Calculated properties

According to DFT-HSE06, a neutral Mg vacancy (V_Mg) (site 3 of 3) in Mg3Ru [I4/mmm, no. 139] (32-atom cell, Ru-rich) (remark: doubtful: it includes the strain energy of another functional's geometry) has a formation energy of 1.05 eV.
At the TM level, a neutral V vacancy (13-fold site) in V3Pd2 [I4/mmm] (25-atom cell, V-rich) (remark: doubtful: it includes the strain energy of another functional's geometry) shows a formation energy of 2.63 eV.
At the SevenNet-0 (machine-learned potential) level, a neutral Rh vacancy (V_Rh) (next to 8 Ir and 4 Rh) in Ir5Rh3 [Cmmm, no. 65] (32-atom cell, Ir-rich) shows a formation energy of 1.52 eV.
According to DFT-PBEsol, a neutral Ru vacancy (V_Ru) (14-fold site) in Ru3CuAl4 [Pmmm, no. 47] (32-atom cell, from the pure elements) has a formation energy of 1.82 eV.
According to SevenNet-0 (machine-learned potential), a neutral Sr vacancy in Sr2CuF6 [Cmce] (36-atom cell, from the pure elements) has a formation energy of 10.51 eV.
According to AM05, a neutral Ti-on-In antisite in Ti3Au2In [P4/mmm] (24-atom cell, from the pure elements) (remark: doubtful: it includes the strain energy of another functional's geometry) has a formation energy of 0.58 eV.
According to DFT-r2SCAN, a neutral Sn vacancy (V_Sn) (site 2 of 5) in Sn5Ge9Si2 [Cm, no. 8] (48-atom cell, from the pure elements) (remark: doubtful) has a formation energy of 0.20 eV.
According to r²SCAN+SOC, a neutral N vacancy (V_N) in Ta5NbN3 [R3, no. 146] (36-atom cell, from the pure elements) (remark: doubtful: it includes the strain energy of another functional's geometry) has a formation energy of 2.35 eV.
According to DFT-PBEsol, a neutral Ga interstitial in AuCu2GaTe4 [I-42m] (32-atom cell, from the pure elements) has a formation energy of -0.37 eV.
At the PET-OMat-S (machine-learned potential) level, a neutral Co vacancy (V_Co) in CoCu2Al4 [R-3m, no. 166] (28-atom cell, from the pure elements) shows a formation energy of 1.39 eV.
According to DFT-HSE06, neutral Mn on the Ga site (Mn_Ga) (6-fold site) in MnFe6Ga6 [Immm, no. 71] (26-atom cell, from the pure elements) (remark: doubtful: it includes the strain energy of another functional's geometry) has a formation energy of 1.27 eV.
At the DFT-HSE06 level, a neutral Ac self-interstitial (Ac_i) in AcHgO6I [P312, no. 149] (27-atom cell, from the pure elements) (remark: doubtful: it includes the strain energy of another functional's geometry) shows a formation energy of -1.10 eV.
At the DFT-PBEsol level, a neutral Ga vacancy (V_Ga) (next to 1 N) in Ga3BNP3 [Amm2, no. 38] (32-atom cell, from the pure elements) shows a formation energy of 3.26 eV.
According to DFT-HSE06, a neutral In vacancy (V_In) (site 2 of 4) in In4Ga3P6As [Cm, no. 8] (42-atom cell, from the pure elements) (remark: doubtful: it includes the strain energy of another functional's geometry) has a formation energy of 3.43 eV.
According to DFT-PBEsol, neutral Pt on the La site (Pt_La) (site 2 of 4) in La8Ru3Pt2 [P-1, no. 2] (26-atom cell, from the pure elements) has a formation energy of 0.72 eV.
According to DFT-PBEsol, a neutral Ge vacancy (site 4 of 8) in SnGe2 [Pmm2] (24-atom cell, Sn-rich) has a formation energy of 1.97 eV.